DFT results

TiN(100) (clean surface), reaction Ru(EtCp)(dmpd) → Ru(EtCp)* + dmpd* (Ru(EtCp)(dmpd) = (2,4-dimethylpentadienyl)(ethylcyclopentadienyl)ruthenium) at a full inhibitor layer of acetylacetone (enol) (bound by Hacac → C5H7O2* + ½ H2; 3.4 per nm²), less one molecule per cell,, 1.78 nm² slab cell, gas phase at 10 Pa | transition-state theory on optB88-vdW//r²SCAN+rVV10 (remark: not checked against measurements; from a constrained structure, not a true saddle; with estimated vibrations) | log10 of the reaction probability per collision (250 °C) -47.2